Simulation summary

[HSE06] triclinic thallium antimony sulfide, (001) face, t_film = 11.2 Å: electron affinity (EA) = 3.3 eV
[rVV10] Sb6S4Se2Te3 (Cm), sheet, 1 layer (remark: doubtful): electron affinity (EA) = 4.6 eV